Computed values

C12H14N2O3S in P-1 was studied in r2SCAN+rVV10, where its nearest neighbours (H–N) equals 1.02 Å, its nearest neighbours (C–H) equals 1.08 Å, its nearest neighbours (C–O) equals 1.21 Å, its nearest neighbours (C–N) equals 1.33 Å, its nearest neighbours (C–C) equals 1.39 Å and its nearest neighbours (C–S) equals 1.68 Å.